Simulation summary

GaAlAs₂ [Pmn2₁]; SevenNet-l3i5 (machine-learned potential); formation enthalpy -0.43 eV atom⁻¹
ScGaO₃ [Pm3̄m]; GGA-PBEsol; formation enthalpy -1.54 eV atom⁻¹
Al7As3PSb3 [P1]; GGA-PBE; formation enthalpy -0.35 eV atom⁻¹
Ga₆N₃P₂As [P3m1]; LDA (remark: doubtful: it includes the strain energy of another functional's geometry); formation enthalpy -0.25 eV atom⁻¹
WZrS₄ [P6̄m2]; rev-vdW-DF2; formation enthalpy -1.15 eV atom⁻¹
CdHgSTe [P3m1]; PET-OMat-S (machine-learned potential); formation enthalpy -0.28 eV atom⁻¹
AgSe₃ [Im3̄m]; GGA-PBEsol; formation enthalpy -0.01 eV atom⁻¹
Sr₂ZrSnO₆ [P4mm]; MACE-MPA-0 (machine-learned potential); formation enthalpy -2.85 eV atom⁻¹
TaCu [R3̄m]; vdW-DF2; formation enthalpy 0.23 eV atom⁻¹
In₂PAs [P3m1]; GGA-PBEsol; formation enthalpy -0.19 eV atom⁻¹
rock-salt GeC [Fm-3m]; PBE+D3(BJ); formation enthalpy 1.14 eV atom⁻¹
ZrSn₂Se₆ [C2/m]; optB88-vdW; formation enthalpy -0.63 eV atom⁻¹
Ti3NbAl2C2 [P-3m1], P-3m1 order with 17% unlike pairs; SevenNet-l3i5 (machine-learned potential); formation enthalpy -0.73 eV atom⁻¹
InBSbAs [R3m]; PET-MAD-S 1.6 (machine-learned potential); formation enthalpy 0.10 eV atom⁻¹
Ge₂SiN₄ [R3m]; GGA-PBE; formation enthalpy -0.22 eV atom⁻¹
Ti₂Sn₃O₁₀ [Cmmm]; GGA-PBEsol (remark: doubtful: it includes the strain energy of another functional's geometry); formation enthalpy -2.31 eV atom⁻¹
Sr₂HfSnO₆ [I4/m]; r²SCAN (remark: doubtful: it includes the strain energy of another functional's geometry); formation enthalpy -3.07 eV atom⁻¹
TlGa3AlAs5 [R3m]; PET-MAD-S 1.6+D3(BJ) (machine-learned potential); formation enthalpy -0.34 eV atom⁻¹
PdNiSn₈ [C222]; TPSS (remark: doubtful: it includes the strain energy of another functional's geometry); formation enthalpy -0.23 eV atom⁻¹
Au₂In [P6₃/mmc]; GGA-PBEsol (remark: doubtful: it includes the strain energy of another functional's geometry); formation enthalpy -0.11 eV atom⁻¹
ZnGeO₂ [Cmc2₁]; rSCAN (remark: doubtful: it includes the strain energy of another functional's geometry); formation enthalpy -1.31 eV atom⁻¹
Sn₂BiPCl₂, 2D sheet; PBEsol+D3(BJ) (remark: doubtful: it includes the strain energy of another functional's geometry); formation enthalpy -0.19 eV atom⁻¹
Mo₂ZrN₃ [P3̄m1]; GGA-PBE; formation enthalpy -0.63 eV atom⁻¹
AgLi₅AlSn [R3m]; PET-OMat-S (machine-learned potential); formation enthalpy -0.26 eV atom⁻¹